Simulation summary

With PET-MAD-S 1.6 (machine-learned potential), we obtain for PdSnTeSe3 (P21) a V/N of 27.4 Å³ per atom.
Calculations on YIr3 (C2/m) with r2SCAN+rVV10 yield a density of states within about 0.4 eV of the Fermi energy of 0.830 states/eV per atom.
Calculations on Ba4As2O (I4mm) with PBEsol yield a V/N of 31.8 Å³ per atom.
With r²SCAN, we obtain for a C atom occupying a B lattice site (CB) in YNi4B (P6/mmm) (25% C-doped) a density of states within about 0.4 eV of the Fermi energy of 0.548 states/eV per atom.
With r²SCAN, we obtain for In4P3Sb (Pmm2) a lattice constant a of 4.289 Å, a unit-cell edge length b of 8.593 Å and a c lattice constant of 6.051 Å.
Calculations on a (11-20) slab of MgNi4P2 (R-3m) (9.4 Å slab) with HSE06 yield a density of states within about 0.2 eV of the Fermi energy of 0.386 states/eV per atom.
Calculations on a (10-10) slab of Ir2Rh (P-3m1) (9.3 Å slab) with HSE06 yield a calculated band-gap energy of 0.00 eV.
With r²SCAN, we obtain for ThZn4 (I4/mmm) a density of states within about 0.2 eV of the Fermi energy of 0.457 states/eV per atom.
With DD-RSH-CAM, we obtain for a Cu atom occupying an Al lattice site (CuAl) in sodalite-type Ca4Al6O13 (1 of 12 replaced) a calculated widest DOS gap near the Fermi level EF of 6.327 eV and a calculated HOMO-LUMO energy gap ΔEHL of 6.327 eV.
With r²SCAN, we obtain for Ni2Cu2Al3 (I4mm) a V/N of 12.1 Å³ per atom.
With PET-OMat-S (machine-learned potential), we obtain for Ga5N2PAs2 (R3m) a G_VRH of 41.64 GPa, a Young's modulus (Voigt–Reuss–Hill average) of 106.5 GPa, a C11 of 129.4 GPa, a C12 of 54.32 GPa, a C13 of 44.96 GPa and a C33 of 181.5 GPa.
With r2SCAN+SOC, we obtain for a (100) slab of Ta2Al3 (Fdd2) (6.8 Å slab) a calculated band-gap energy of 0.00 eV.
With LDA, we obtain for a (100) slab of Fe2Co3Ni4 (C2/m) (10.0 Å slab) a magnetization M of 1.43 μB per atom.
With LDA, we obtain for a (111) slab of cubic Mg2Si (14.6 Å slab) (remark: doubtful: it includes the strain energy of another functional's geometry) a surface energy per unit area of 0.69 J/m^2.
Calculations on a neutral In-on-Cr antisite in CrIn2Se4 (Imma) (28-atom cell) with HSE06 yield a density of states within about 0.4 eV of the Fermi energy of 0.178 states/eV per atom, a DOS spin polarization near EF of 14.79 %, a total spin moment ms of the cell of 11.85 μ_B and a highest spin magnetic moment among all atomic sites of 3.692 μ_B.
Calculations on MgTaIr2 (P4/mmm) with r²SCAN yield an E_form of -0.63 eV/atom.